Calculated properties

formula & system & functional & remark & log10 of the reverse rate constant in s⁻¹ at 400 °C \\
\hline
bare TiN(100) slab & reaction [C2H3O2]* + MoCl5 → Cl* + [C2H3O2]MoCl4* at a full inhibitor layer of acetic acid (bound by AcOH → C2H3O2* + ½ H2; 5.6 per nm²), 1.78 nm² cell, gas at 10 Pa & transition-state theory on optB88-vdW//r2SCAN+rVV10 & not checked against measurements; each molecule is taken to wait as the bound ion; from a constrained structure, not a true saddle; its electronic state is in doubt; with estimated vibrations & 10.0 \\